DFT results

At the PBEsol+SOC + Landauer transport level, the CSL Σ=3 asymmetric tilt boundary in fcc Au, with (77-5) of one grain facing (-1 -1 11) of the other and a common [1-10] tilt axis (remark: the same calculation in r2SCAN missed its lab check) shows a specific resistance of 0.243 fΩ m², a mean electron reflection probability (incident from the (77-5) grain) of 16.2 %, a mean electron reflection probability (incident from the (-1 -1 11) grain) of 18.4 % and a Landauer conductance per area of 0.7110 ×10¹⁵ S/m².